With HSE06 hybrid DFT, we obtain for H_i in Si-I (net magnetization 0 μB (q = +1), 1 μB (q = 0)) (remark: one charge is never the lowest (negative U); such values missed their lab check) a full width at half maximum of the emission band at 0 K for electron capture at charge +1 of 0.09 eV and a luminescence band width at 0 K for capture of a hole by the defect with charge 0 of 0.09 eV.